Calculated properties

Task: estimate the PBEsol ΔSCF on r2SCAN geometries result for an added Al atom (bonded to 5 O at 1.82 to 1.87 Å; 3.4 Å into the monoclinic HfO2(010) from the electrode's outer plane) at Al on Hf's site (3.4 Å into the monoclinic HfO2(010) from the electrode's outer plane) in a stack of monoclinic HfO2(010) between TiN(001) electrodes with 7.5 more O per nm² (remark: atoms' shifts narrowly missed their lab check; one small model of the interface; the oxide's binding energies are probably too high).
Answer: Al 2p binding energy relative to the Fermi level, calibrated to one measured line 74.25 eV

Q: What does r2SCAN ΔSCF give for an Al atom (bonded to 7 Ti at 2.73 to 2.89 Å and 2 Hf at 2.76 to 3.02 Å; in the electrode's outer plane) in a stack of amorphous HfO2 between Ti3AlC(001) electrodes (remark: atoms' shifts narrowly missed their lab check; one small model of the interface; the stack's own moments are left out)?
A: The Al 2p binding energy relative to the Fermi level, calibrated to one measured line is 71.63 eV.

Task: estimate the r2SCAN ΔSCF result for an added Al atom (bonded to 5 O at 1.83 to 2.06 Å; 2.4 Å into the amorphous HfO2 from the electrode's outer plane) at Al on Hf's site (2.4 Å into the amorphous HfO2 from the electrode's outer plane) in a stack of amorphous HfO2 and amorphous SiO2 between TiN(001) electrodes with 1.7 more O per nm² (remark: atoms' shifts narrowly missed their lab check; one small model of the interface; includes a wider rearrangement of the stack; the oxide's binding energies are probably too high).
Answer: Al 2p binding energy relative to the Fermi level, calibrated to one measured line 75.29 eV

Q: What does LAK ΔSCF on r2SCAN geometries give for an Al atom (bonded to 5 O at 1.80 to 1.93 Å; 3.0 Å into the amorphous Al2O3 from the electrode's outer plane) in a stack of W(110)/a-Al2O3/W(110) stack with 6.2 extra O atoms per nm² (remark: atoms' shifts narrowly missed their lab check; one small model of the interface; the stack has a lower, rebuilt form; the oxide's binding energies are probably too high)?
A: The Al 2p binding energy relative to the Fermi level, calibrated to one measured line is 75.01 eV.

Q: What does r2SCAN ΔSCF give for an Al atom (bonded to 3 O at 1.74 to 1.86 Å and 3 Ru at 2.60 to 2.73 Å; 2.1 Å into the amorphous Al2O3 from the electrode's outer plane) in a stack of Ru(0001)/a-Al2O3/Ru(0001) (remark: atoms' shifts narrowly missed their lab check; one small model of the interface; the stack has a lower, rebuilt form; the oxide's binding energies are probably too high)?
A: The Al 2p binding energy relative to the Fermi level, calibrated to one measured line is 73.31 eV.

Q: What does PBEsol ΔSCF on HSE06 geometries give for the mean line of the regular Al atoms inside the amorphous Al2O3 in a stack of Al2O3-on-In0.5Ga0.5As heterostructure with (110) substrate orientation (remark: one small model of the interface; the alloy is an ordered stand-in)?
A: The Al 2p core-level energy below the In0.5Ga0.5As valence band maximum, with one-point calibration to experiment is 75.74 eV.

Q: What does r2SCAN ΔSCF give for an Al atom (bonded to 5 O at 1.73 to 2.16 Å; 3.9 Å into the amorphous Al2O3 from the electrode's outer plane) in a stack of amorphous Al2O3 between TiN(001) electrodes with 5.2 more O per nm² (remark: atoms' shifts narrowly missed their lab check; one small model of the interface; the stack has a lower, rebuilt form; the oxide's binding energies are probably too high)?
A: The Al 2p binding energy relative to the Fermi level, calibrated to one measured line is 74.64 eV.

Q: What does r2SCAN ΔSCF give for an added Al atom (bonded to 3 O at 1.93 to 2.14 Å and 3 N at 2.00 to 2.04 Å; in the electrode's outer plane that the polarization points towards) at Al on Ti's site (in the electrode's outer plane that the polarization points towards) in a stack of o-Hf0.5Zr0.5O2 layer with TiN(111) contacts on both sides and a surplus of 5.6 O atoms per nm² (remark: atoms' shifts narrowly missed their lab check; one small model of the interface; the oxide has a head-to-head domain wall; the oxide's binding energies are probably too high)?
A: The Al 2p binding energy relative to the Fermi level, calibrated to one measured line is 75.47 eV.

Q: What does HSE06 ΔSCF give for the mean line of the regular Al atoms inside the amorphous Al2SiO5 in a stack of Al2SiO5-on-GaN heterostructure with (0001) substrate orientation (remark: one small model of the interface)?
A: The Al 2p core-level energy below the GaN valence band maximum, with one-point calibration to experiment is 73.25 eV.

Q: What does HSE06 ΔSCF give for the mean line of the regular Al atoms inside the amorphous Al2O3 in a stack of Al2O3/Ga-terminated GaAs(001) (remark: one small model of the interface)?
A: The Al 2p core-level energy below the GaAs valence band maximum, with one-point calibration to experiment is 74.70 eV.

Q: What does PBEsol ΔSCF on r2SCAN geometries give for an Al atom (bonded to 4 O at 1.74 to 1.79 Å; 2.9 Å into the amorphous Al2O3 from the electrode's outer plane) in a stack of amorphous Al2O3 between Pt(111) electrodes (remark: atoms' shifts narrowly missed their lab check; one small model of the interface; the oxide's binding energies are probably too high)?
A: The Al 2p binding energy relative to the Fermi level, calibrated to one measured line is 73.56 eV.

Q: What does PBEsol ΔSCF on r2SCAN geometries give for an added Al atom (bonded to 1 O at 1.87 Å and 10 W at 2.69 to 3.19 Å; in the electrode's outer plane) at Al on W's site (in the electrode's outer plane) in a stack of (010)-oriented monoclinic HfO2 between (110)-oriented tungsten electrodes with an additional 5.6 oxygen atoms per square nanometre (remark: atoms' shifts narrowly missed their lab check; one small model of the interface; the oxide's binding energies are probably too high)?
A: The Al 2p binding energy relative to the Fermi level, calibrated to one measured line is 72.97 eV.

Q: What does LAK ΔSCF on r2SCAN geometries give for the mean line of the regular Al atoms 3 to 5.5 Å from the metal in the amorphous Al2O3 in a stack of amorphous Al2O3 between Mo(110) electrodes with 6.2 more O per nm² (remark: one small model of the interface; the stack has a lower, rebuilt form; the oxide's binding energies are probably too high)?
A: The Al 2p binding energy relative to the Fermi level, calibrated to one measured line is 75.43 eV.

Q: What does LAK ΔSCF on r2SCAN geometries give for an added Al atom (bonded to 5 O at 1.75 to 2.08 Å; 3.4 Å into the monoclinic ZrO2(010) from the electrode's outer plane) at Al on Zr's site (3.4 Å into the monoclinic ZrO2(010) from the electrode's outer plane) in a stack of TiN(001)/m-ZrO2(010)/TiN(001) stack with 5.5 extra O atoms per nm² (remark: atoms' shifts narrowly missed their lab check; one small model of the interface; includes a wider rearrangement of the stack; atoms move off their sites; the oxide's binding energies are probably too high)?
A: The Al 2p binding energy relative to the Fermi level, calibrated to one measured line is 74.41 eV.

Task: estimate the r2SCAN ΔSCF on HSE06 geometries result for the mean line of the regular Al atoms inside the amorphous Al2O3 in a stack of amorphous Al2O3 on (-201) β-Ga2O3 (remark: one small model of the interface; the glass has partly ordered).
Answer: core-level Al 2p binding energy (from the valence band maximum of β-Ga2O3, calibrated to one measured line) 72.24 eV

Task: estimate the HSE06 ΔSCF on HSE06+D3(BJ) geometries result for the mean line of the regular Al atoms inside the amorphous Al2O3 in a stack of amorphous Al2O3/monolayer MoS2 stack (remark: one small model of the interface).
Answer: core-level Al 2p binding energy (from the valence band maximum of monolayer MoS2, calibrated to one measured line) 72.83 eV

Task: estimate the PBEsol ΔSCF on HSE06 geometries result for an Al atom (bonded to 4 O at 1.73 to 1.82 Å; 0.9 Å into the amorphous HfO2 from the SiO2/HfO2 interface nearest the channel's lower face) in a stack of Al-doped HfO2/SiO2 on Si(001) (remark: atoms' shifts narrowly missed their lab check; one small model of the interface; a final state kept from drawing electrons into an empty level).
Answer: XPS binding energy of Al 2p from the silicon valence-band edge, calibrated to a single measured peak 75.97 eV

Q: What does HSE06 ΔSCF give for the mean line of the regular Al atoms inside the Al0.25Ga0.75N in a stack of pseudomorphic Al0.25Ga0.75N on GaN(0001) (remark: one small model of the interface; the alloy is an ordered stand-in)?
A: The Al 2p core-level energy below the GaN valence band maximum, with one-point calibration to experiment is 71.57 eV.

Task: estimate the LAK ΔSCF on r2SCAN geometries result for an Al atom (bonded to 4 O at 1.74 to 1.82 Å; 3.0 Å into the amorphous Al2O3 from the electrode's outer plane) in a stack of TaN(001)/a-Al2O3/TaN(001) stack with 4.8 extra O atoms per nm² (remark: atoms' shifts narrowly missed their lab check; one small model of the interface; the stack has a lower, rebuilt form; the oxide's binding energies are probably too high).
Answer: Al 2p binding energy relative to the Fermi level, calibrated to one measured line 75.65 eV